Simulation summary

* reaction MoCp(CO)2(NO)* + H* → Mo(CO)2(NO)* + CpH* on Mo(110): harmonic transition-state theory on r2SCAN+rVV10//rev-vdW-DF2 (remark: the same calculation in rev-vdW-DF2 missed its lab check on barriers; only an estimate, as no saddle converged) log10 of the forward reaction rate per site in s⁻¹ at unit coverages and 200 °C -23.8, log10 of the forward reaction rate per site in s⁻¹ at unit coverages and 300 °C -17.2, log10 of the forward reaction rate per site in s⁻¹ at unit coverages and 400 °C -12.5, lg(k_rev/s⁻¹) at 300 °C, site-normalised, unit coverages -10.0
* SiH₃SiH₂SiH₂ dissociation into SiH₃SiH₂ and SiH₂ on the Si-terminated (011) surface of PtSi (lattice axes b < a < c): harmonic transition-state theory on rev-vdW-DF2 (remark: this method missed its lab check on barriers) log10(k1/s⁻¹), forward step, T = 200 °C 6.3, log10(k1/s⁻¹), forward step, T = 300 °C 7.4, log10(k1/s⁻¹), forward step, T = 400 °C 8.1, lg(k_rev/s⁻¹) at 300 °C, site-normalised, unit coverages 3.7
* the reaction CFO* → CO* + F* on Ir(211): harmonic transition-state theory on RPBE//rev-vdW-DF2 (remark: the saddle is mainly another motion than the bond's breaking) log10(k1/s⁻¹), forward step, T = 200 °C 8.9, log10(k1/s⁻¹), forward step, T = 300 °C 9.6, log10(k1/s⁻¹), forward step, T = 400 °C 10.2, lg(k_rev/s⁻¹) at 300 °C, site-normalised, unit coverages -1.3
* reaction Ti(N(CH3)2)3Cp(NH)* → Ti(N(CH3)2)2Cp(NH)* + N(CH3)2* on N/Ti-terminated TiN(100): harmonic transition-state theory on optB88-vdW//rev-vdW-DF2 (remark: the same calculation in rev-vdW-DF2 missed its lab check on barriers) log10(k1/s⁻¹), forward step, T = 200 °C 12.6, log10(k1/s⁻¹), forward step, T = 300 °C 12.6, log10(k1/s⁻¹), forward step, T = 400 °C 12.6, lg(k_rev/s⁻¹) at 300 °C, site-normalised, unit coverages -1.6
* loss of one H atom from adsorbed CH₃NCH to the Co/Si-terminated CoSi(100) surface, leaving CH₃NC* and H*: harmonic transition-state theory on RPBE//rev-vdW-DF2 log10(k1/s⁻¹), forward step, T = 200 °C 6.4, log10(k1/s⁻¹), forward step, T = 300 °C 7.9, log10(k1/s⁻¹), forward step, T = 400 °C 8.9, lg(k_rev/s⁻¹) at 300 °C, site-normalised, unit coverages 5.8
* surface reaction TiI₂_ads → TiI_ads + I_ads on C54-type TiSi₂(131) terminated by both Si and Ti atoms (axis convention a < b < c): harmonic transition-state theory on RPBE//rev-vdW-DF2 log10(k1/s⁻¹), forward step, T = 200 °C 4.4, log10(k1/s⁻¹), forward step, T = 300 °C 5.8, log10(k1/s⁻¹), forward step, T = 400 °C 6.8, lg(k_rev/s⁻¹) at 300 °C, site-normalised, unit coverages 11.2
* the reaction SiClF* → SiF* + Cl* on Si/Ti-terminated Ti5Si3(0001): harmonic transition-state theory on rev-vdW-DF2 (remark: this method missed its lab check on barriers; the program warned about an electronic state; the barrier may be too low, as DFT didn't follow the whole path) log10(k1/s⁻¹), forward step, T = 200 °C 8.2, log10(k1/s⁻¹), forward step, T = 300 °C 9.1, log10(k1/s⁻¹), forward step, T = 400 °C 9.7, lg(k_rev/s⁻¹) at 300 °C, site-normalised, unit coverages 1.1
* CH₃CCH* → CH₃CC* + H* on Cu(111): harmonic transition-state theory on rev-vdW-DF2 (remark: this method missed its lab check on barriers) log10(k1/s⁻¹), forward step, T = 200 °C -0.5, log10(k1/s⁻¹), forward step, T = 300 °C 2.2, log10(k1/s⁻¹), forward step, T = 400 °C 4.1, lg(k_rev/s⁻¹) at 300 °C, site-normalised, unit coverages 4.6, log10 of the reactive uptake coefficient per gas-surface collision at T = 300 °C -3.0
* the reaction Sc(C2H5)Cl2* → Sc(C2H4)Cl2* + H* on Al/Sc-terminated Al3Sc(111): harmonic transition-state theory on rev-vdW-DF2 (remark: this method missed its lab check on barriers; the barrier may be too low, as DFT didn't follow the whole path) log10(k1/s⁻¹), forward step, T = 200 °C 6.1, log10(k1/s⁻¹), forward step, T = 300 °C 7.4, log10(k1/s⁻¹), forward step, T = 400 °C 8.3, lg(k_rev/s⁻¹) at 300 °C, site-normalised, unit coverages 8.5
* CH₃CHC_ads → CH₂CHC_ads + H_ads on silicon-terminated TaSi₂(10-12): harmonic transition-state theory on RPBE//rev-vdW-DF2 log10(k1/s⁻¹), forward step, T = 200 °C 3.7, log10(k1/s⁻¹), forward step, T = 300 °C 5.3, log10(k1/s⁻¹), forward step, T = 400 °C 6.4
* CH₃C(CH)CHC(CH)CH₃* → CH₃C(C)CHC(CH)CH₃* + H* on Ru(10-15): harmonic transition-state theory on r2SCAN+rVV10//rev-vdW-DF2 (remark: the same calculation in rev-vdW-DF2 missed its lab check on barriers) log10(k1/s⁻¹), forward step, T = 200 °C 11.8, log10(k1/s⁻¹), forward step, T = 300 °C 12.1, log10(k1/s⁻¹), forward step, T = 400 °C 12.3, lg(k_rev/s⁻¹) at 300 °C, site-normalised, unit coverages 2.0
* AlClF₂_ads → AlF₂_ads + Cl_ads on aluminum-terminated RuAl(100): harmonic transition-state theory on RPBE//rev-vdW-DF2 log10(k1/s⁻¹), forward step, T = 200 °C 3.1, log10(k1/s⁻¹), forward step, T = 300 °C 4.9, log10(k1/s⁻¹), forward step, T = 400 °C 6.1, lg(k_rev/s⁻¹) at 300 °C, site-normalised, unit coverages 8.5, log10 of the reactive uptake coefficient per gas-surface collision at T = 300 °C 0.0